Calculated properties

single Au adatom at a close-packed step of W(110) by r²SCAN+rVV10 (remark: the slab's magnetism may be an artefact) => shortest distance to an W atom at the bottom of the step 2.65 Å, QTAIM charge at the foot of the step -0.67 e, magnitude of the Hirshfeld spin moment at the step's foot 0.00 Bohr magnetons
single Sn adatom on clean tetragonal W$_{2}$N(001) (β-Mo$_{2}$N structure) by rev-vdW-DF2 (remark: the surface is metastable, as it has a lower form) => shortest distance to an W atom at the most stable adsorption site 2.85 Å, adatom z coordinate at its ground-state site, with the clean surface's topmost atom at z = 0 1.70 Å, Bader charge at the lowest-energy site -0.12 e, abs(μ$_{spin}$) on the adatom (Hirshfeld, lowest site) 0.00 Bohr magnetons
single S adatom on bare W-terminated WC(0001) by r²SCAN+rVV10 => shortest distance to an W atom at the most stable adsorption site 2.42 Å, adatom z coordinate at its ground-state site, with the clean surface's topmost atom at z = 0 1.72 Å, Bader charge at the lowest-energy site -0.89 e, abs(μ$_{spin}$) on the adatom (Hirshfeld, lowest site) 0.00 Bohr magnetons